DFT results

Task: estimate the WC result for a (001) slab of ZrTiSn (about 8 Å thick (on the ordered crystal's own axes)).
Answer: near-Fermi-level density of states (DOS, window half-width ≈ 0.2 eV) 1.316 states/eV per atom, spin polarization near EF -14.08 % and largest on-site spin moment 0.427 μ_B

Task: estimate the HSE06 hybrid DFT result for the (110) surface of Ta3Ru4Al [P4/mmm] (4.3 Å film).
Answer: near-Fermi-level density of states (DOS, window half-width ≈ 0.2 eV) 0.508 states/eV per atom